Calculated properties

Compound  Symmetry  Theory  Remark  Formation energy [eV per atom]
Pt₂Cu₇  Immm  PBEsol  -  -0.03
SrPt₂Zn₃  P6/mmm  vdW-DF-C09  doubtful: it includes the strain energy of another functional's geometry  -0.61